DFT results

rhombohedral AmFrTe2 (R-3m) by r²SCAN+rVV10 => unscreened plasma energy of free electrons 1.60 eV, least unscreened plasma energy over polarisations 0.60 eV, lowest plasmon 8.99 eV, sunlight absorbed by an opaque piece 79 %, daylight through a 10 nm film 72 %, width of hyperbolic range 0.17 eV